Simulation summary

| compound | space group | system | method | remark | spring constant along the Sb–As axis for each of the 4 nearest As atoms [eV/Å²] |
|---|---|---|---|---|---|
| zinc-blende InAs | F-43m | Sb on In's site, charge +2 | GGA-PBEsol | the host's gap nearly or wholly closes in this functional | 4.9 |